Calculated properties

SrAg2 (space group Imma), (011)-oriented surface, SrAg termination above Ag by r2SCAN => directionally averaged tensile surface stress 0.3 N/m
Fe6Al2B (space group P-62m), (10-10)-oriented surface, Fe termination above Al by r2SCAN => directionally averaged tensile surface stress 2.3 N/m
Co2Ni7 (space group P-31m), (10-11)-oriented surface, a half layer of Ni termination above CoNi2 by r2SCAN => directionally averaged tensile surface stress 2.0 N/m
ZnSc2Se4 spinel, (110)-oriented surface, a half layer of ScSe2 termination above ZnScSe2 by r2SCAN => directionally averaged tensile surface stress -0.1 N/m
La3Pd4Si4 (space group Immm), (010)-oriented surface, La3Pd4Si4 termination above La3Pd4Si4 by r2SCAN => directionally averaged tensile surface stress 1.0 N/m
perovskite GdNiO3 (space group Pnma), (121)-oriented surface, O termination above 4 O and Gd by r2SCAN => directionally averaged tensile surface stress 0.6 N/m
Ti2Se (space group Pnnm), (100) surface, ending in Se over TiSe by r2SCAN => directionally averaged tensile surface stress 0.3 N/m
Fe2Si (space group P-3m1), (11-20)-oriented surface, Fe2Si termination above Fe2Si by r2SCAN => directionally averaged tensile surface stress 1.9 N/m
δ-Ni2Si, (001)-oriented surface, Ni termination above Si by r2SCAN => directionally averaged tensile surface stress 2.3 N/m
PuTcB4 (space group Pbam), (010)-oriented surface, 2 B termination above Pu by r2SCAN => directionally averaged tensile surface stress 0.6 N/m
W (space group Pm-3n), (100)-oriented surface, a half layer of W termination above 3 W by r2SCAN => directionally averaged tensile surface stress 3.5 N/m
Ag3BiCd2O6 (space group C2/m), (110) surface, ending in half a plane of Ag over O by r2SCAN => directionally averaged tensile surface stress 0.5 N/m